We ran HSE06 on chalcopyrite cadmium tin arsenide (-0.75% isotropic strain within the (110) plane) and found that its theoretical smallest direct gap is 0.314 eV. Measurements on unstrained CdSnAs2 (chalcopyrite, I-42d) find a band gap of 0.26 eV (0 K).